First-principles data

MoTiGe$_4$, (110)-cut slab, thickness: approx. 8 Å, indexing: ordered cell by GGA-PBEsol -> electron work function 4.3 eV
delafossite YCuO2 [R-3m], Li substituting for Cu, 1 in 13 by r²SCAN -> substitution energy E$_{sub}$ -2.0 eV
IrCoRhAl4 [Amm2] by r²SCAN -> volume per atom 14 Å³ per atom
Al$_3$Cu [P$\bar{3}$m1], substitutional Si impurity at the Al site (Si$_\text{Al}$) (site 3 of 7), Si doping level: 8.33% by GGA-PBEsol -> electronic DOS in a window of about ±0.4 eV centered on the Fermi energy 0.382 states/eV per atom
Ba2SrAu [P4/mmm], Cs substituting for Ba, 1 in 16 by AM05 (remark: doubtful: it includes the strain energy of another functional's geometry) -> substitution energy E$_{sub}$ 0.9 eV
ordered Sn$_{0.125}$Ge$_{0.25}$Si$_{0.625}$ [I$\bar{4}$2m], substitutional Sb impurity at the Si site (Sb$_\text{Si}$) (next to 4 Si), substitution level 1/25 by PET-OMAD-S (machine-learned potential) -> substitution energy E$_{sub}$ 0.8 eV
SnIr$_4$Sr$_2$Sb$_3$ [P$\bar{4}$m2] by r²SCAN -> electronic DOS in a window of about ±0.4 eV centered on the Fermi energy 0.516 states/eV per atom
Zn$_2$HgCd$_3$Se$_6$ [Cm] by HSE -> calculated width of the largest electronic gap close to E$_F$ 1.349 eV, calculated energy gap between occupied and unoccupied states 1.349 eV
delta-Al3Ni2 [P-3m1], Pd substituting for Al (6-fold site), 1 in 18 by optB88-vdW -> electronic DOS in a window of about ±0.4 eV centered on the Fermi energy 0.374 states/eV per atom
HfRuPtSi2 [I-4m2], neutral Pt-on-Ru antisite, 45-atom cell by r²SCAN -> average outward breathing displacement of the defect's nearest neighbours 0.068 angstrom, greatest distance moved by any host atom 0.068 angstrom
osmium disilicide [Cmce], (001) surface, thickness t = 10.3 Å by GGA-PBEsol -> γ$_{surf}$ 2.3 J/m^2
L12 Cu$_3$Pd, substitutional Li impurity at the Cu site (Li$_\text{Cu}$), Li doping level: 16.7% by MS1 -> electronic DOS in a window of about ±0.4 eV centered on the Fermi energy 0.314 states/eV per atom
SnInAu [F$\bar{4}$3m], (110) surface, thickness t = 11.7 Å by r²SCAN -> average distance from each atom to its closest neighbor 2.826 angstrom, slab thickness between the outermost nuclei 9.730 angstrom, shortest nearest-neighbor distance 2.751 angstrom
RhIr$_3$Sr$_2$ [R$\bar{3}$m], neutral missing Ir atom (V$_\text{Ir}$), 24-atom cell, chemical potentials of the pure elements by r²SCAN+SOC -> ΔE$_f$ 1.4 eV
2H-copper aluminum dioxide, (10$\bar{1}$0) surface, thickness t = 4.9 Å by PBEsol+U (remark: doubtful: it includes the strain energy of another functional's geometry) -> γ$_{surf}$ 1.2 J/m^2
GaNb$_4$Ge [P4/mcc] by GGA-PBEsol -> bulk modulus B$_0$ 188 GPa
RuTiP [P31m], substitutional Te impurity at the P site (Te$_\text{P}$) (next to 6 Ru and 3 Ti), substitution level 1/9 by rev-vdW-DF2 -> electronic DOS in a window of about ±0.4 eV centered on the Fermi energy 0.671 states/eV per atom
MoSrF$_6$ [I4/m] by HSE -> largest single-site spin moment (m$_{max}$) 1.735 μ_B
Y8GeAs3Te3 [R-3m], neutral N interstitial, 30-atom cell by GGA-PBEsol -> electronic DOS in a window of about ±0.4 eV centered on the Fermi energy 0.355 states/eV per atom
WMoGeSi3 [P4mm] by r²SCAN -> lattice constant a 3.237 angstrom, cell length c 7.913 angstrom
(100)-oriented TmFe2Si2 surface [I4/mmm], 3.9 Å slab by r²SCAN (remark: doubtful) -> electronic DOS in a window of about ±0.2 eV centered on the Fermi energy 0.833 states/eV per atom
ZnBeTe$_2$ [Pna2$_1$], (010) surface, thickness t = 16.5 Å by r²SCAN -> γ$_{surf}$ 0.3 J/m^2
Al$_2$Ga$_4$BP$_7$ [R3m], substitutional Cd impurity at the Ga site (Cd$_\text{Ga}$) (site 4 of 4), substitution level 1/16 by LDA (remark: doubtful: the moment doesn't fit the electron count, so bands are partly filled on this k-mesh) -> total spin magnetic moment of the cell 0.555 μ_B, largest single-site spin moment (m$_{max}$) 0.140 μ_B
AlRbCs$_2$Cl$_6$ [Fm$\bar{3}$m], neutral interstitial Rb (Rb$_\text{i}$), 30-atom cell, chemical potentials of the pure elements by r²SCAN -> ΔE$_f$ 1.3 eV